| formula | space group | system | theory | result |
|---|---|---|---|---|
| AlN | - | Al-site vanadium, charge 0, spin 1, about C3v symmetry, nucleus: Al with 4 N at 1.88 to 1.90 Å, 3.05 Å from the atom with the most spin, mean of 3 alike | hybrid DFT (HSE06) | e²qQ/h of ²⁷Al 1.69 MHz; η 0.73; site spin magnetisation (Voronoi-cell integration) 0.004 electrons; local s-channel spin population (PAW-sphere projection) 0.002 electrons; l = 1 component of the spin population in the atom's PAW sphere 0.002 electrons; atomic d spin population ρ_d (PAW sphere) 0.001 electrons |
| θ-Al2O3 | C2/m | vacant Al site paired with O-site N (Va_Al–N_O), charge +3, spin 1/2, on the Al site with 4 O at a mean 1.77 Å and the O site with 3 Al at a mean 1.83 Å, about Cs symmetry, nucleus: Al with 6 O at 1.82 to 2.17 Å, 3.08 Å from the atom with the most spin | DD-PBE0 on HSE06 geometries | e²qQ/h of ²⁷Al 4.67 MHz; site spin magnetisation (Voronoi-cell integration) 0.003 electrons |